DFT results

Task: estimate the DFT-PBE result for NaHSe (R3m).
Answer: density 2.84 g/cm³, energy above competing phases -25 meV/atom and cohesive energy 2.57 eV/atom

Task: estimate the r2SCAN+rVV10 result for ZrIBr (P-6m2).
Answer: density 5.92 g/cm³, energy above competing phases 39 meV/atom and cohesive energy 4.21 eV/atom

Q: What does DFT-r2SCAN give for Y2IrH2 (I4/mmm)?
A: The density is 8.27 g/cm³, the energy above competing phases is 14 meV/atom, the cohesive energy is 4.82 eV/atom and the states at Fermi level is 0.28 per eV per atom.

Q: What does r2SCAN+rVV10 give for SrGa2Ge2 (I4/mmm)?
A: The density is 5.62 g/cm³, the energy above competing phases is 119 meV/atom, the cohesive energy is 3.55 eV/atom and the states at Fermi level is 0.34 per eV per atom.

Q: What does r2SCAN+rVV10 give for cristobalite-type BPO4 (I-4)?
A: The density is 2.85 g/cm³, the energy above competing phases is -182 meV/atom and the cohesive energy is 6.06 eV/atom.
When it is measured, the density is 2.81 g/cm³.

Q: What does DFT-r2SCAN give for CuHgSe2 (P-4m2)?
A: The density is 7.20 g/cm³, the energy above competing phases is 41 meV/atom, the cohesive energy is 2.54 eV/atom and the states at Fermi level is 0.79 per eV per atom.

Task: estimate the DFT-r2SCAN result for BaGe2As2 (P4_2mc).
Answer: density 5.34 g/cm³, energy above competing phases -17 meV/atom and cohesive energy 3.73 eV/atom
In the lab, BaGe2As2 (P42mc) shows a density of 5.37 g/cm³ (single crystal, measured density).

Q: What does r2SCAN+rVV10 give for LiLaI2 (R-3m)?
A: The density is 5.64 g/cm³, the energy above competing phases is 53 meV/atom, the cohesive energy is 3.47 eV/atom and the states at Fermi level is 0.29 per eV per atom.

Q: What does DFT-r2SCAN give for LiBeBO3 (P6_3/m)?
A: The density is 2.45 g/cm³ and the cohesive energy is 5.98 eV/atom.

Task: estimate the DFT-PBEsol result for Na2Li4Br3Cl3 (Cm).
Answer: density 2.34 g/cm³

Q: What does DFT-PBE give for CaZr2TaP4 (R-3m)?
A: The density is 5.74 g/cm³, the energy above competing phases is 107 meV/atom, the cohesive energy is 5.67 eV/atom and the states at Fermi level is 0.41 per eV per atom.

Q: What does DFT-r2SCAN give for ScMgSi (P-62m)?
A: The density is 2.81 g/cm³, the energy above competing phases is 113 meV/atom, the cohesive energy is 3.94 eV/atom and the states at Fermi level is 0.47 per eV per atom.

Task: estimate the r2SCAN+rVV10 result for CsCeIO6 (P312).
Answer: density 4.58 g/cm³, energy above competing phases 149 meV/atom and cohesive energy 4.35 eV/atom

Q: What does DFT-r2SCAN give for NaLi3SiO4 (P42)?
A: The density is 2.47 g/cm³, the energy above competing phases is 10 meV/atom and the cohesive energy is 4.93 eV/atom.

Q: What does DFT-r2SCAN give for Na5Ir2(HF2)F10 (P-1)?
A: The density is 4.70 g/cm³, the energy above competing phases is 82 meV/atom and the cohesive energy is 3.90 eV/atom.

Q: What does DFT-r2SCAN give for ZrSn(BO3)2 (R-3)?
A: The density is 4.48 g/cm³, the energy above competing phases is 81 meV/atom and the cohesive energy is 6.46 eV/atom.

Task: estimate the DFT-r2SCAN result for ScNbSnB2 (Amm2).
Answer: density 6.27 g/cm³, cohesive energy 5.77 eV/atom and states at Fermi level 0.50 per eV per atom

Task: estimate the optB86b-vdW result for RuBr2F (Immm).
Answer: density 5.35 g/cm³, energy above competing phases 64 meV/atom and states at Fermi level 0.60 per eV per atom

Task: estimate the DFT-r2SCAN result for RhHgCd (I4/mmm).
Answer: density 10.98 g/cm³, energy above competing phases 114 meV/atom, cohesive energy 2.34 eV/atom and states at Fermi level 0.38 per eV per atom

Q: What does DFT-r2SCAN give for RbScO2 (R-3m)?
A: The density is 4.60 g/cm³, the energy above competing phases is -24 meV/atom and the cohesive energy is 5.55 eV/atom.

Task: estimate the rev-vdW-DF2 result for SbIF2 (Amm2).
Answer: density 4.58 g/cm³ and energy above competing phases 106 meV/atom

Q: What does r2SCAN+rVV10 give for SnSbSe2Cl (R3m)?
A: The density is 5.18 g/cm³, the energy above competing phases is 61 meV/atom and the cohesive energy is 3.14 eV/atom.

Task: estimate the DFT-r2SCAN result for Cs2LiVO4 (Cmc2_1).
Answer: density 4.26 g/cm³, energy above competing phases -28 meV/atom and cohesive energy 4.82 eV/atom

Task: estimate the r2SCAN+rVV10 result for Cs2CaGeI6 (Amm2).
Answer: density 4.30 g/cm³, energy above competing phases 27 meV/atom and cohesive energy 3.02 eV/atom